Computed values

1. Cd2Ge2PBi2As (C2): AM05 (remark: doubtful: it includes the strain energy of another functional's geometry) E_mix (ref. Cd₂Ge₂PAs₃ and Cd₂Ge₂PBi₃, both C2) 33.79 meV per atom